DFT results

r²SCAN predicts that H diffusion along the Σ5 (310)[001] symmetric tilt grain boundary in fcc Au (remark: this method missed its lab check) has an interstitial H migration energy along [001] of 0.13 eV and an interstitial H migration energy along [1$\bar{3}$0] of 0.25 eV.